Simulation summary

compound & symmetry & system & theory & thermopower at 300 K for electron doping of 10²⁰ cm⁻³ in the DOS scattering model [μV/K] & thermopower at p = 10²⁰ cm⁻³ and T = 300 K with a scattering rate proportional to the density of states [μV/K] \\
\hline
hexagonal LuAl3C3 & P63/mmc, no. 194 & temperature: 300, doping: 20 & scattering in proportion to the density of states in r2SCAN with spin-orbit coupling & -74 & 37 \\
ScRhTe & F-43m & temperature: 300, doping: 20 & scattering in proportion to the density of states in r2SCAN with spin-orbit coupling & -168 & 39 \\
B20 CoSi & P213 & temperature: 300, doping: 20 & scattering in proportion to the density of states in r2SCAN & -76 & -89 \\
orthorhombic InSbSe & Pbam, no. 55 & temperature: 300, doping: 20 & scattering in proportion to the density of states in r2SCAN with spin-orbit coupling & 1 & 67 \\
In4SnS8 & R3m & temperature: 300, doping: 20 & scattering in proportion to the density of states in r2SCAN with spin-orbit coupling & -7 & 334 \\
AgCuZnSiTe4 & I-4 & temperature: 300, doping: 20 & scattering in proportion to the density of states in r2SCAN with spin-orbit coupling & -25 & 47 \\
tetragonal CuInSnSe4 & I-4, no. 82 & temperature: 300, doping: 20 & scattering in proportion to the density of states in r2SCAN with spin-orbit coupling & 2 & 109 \\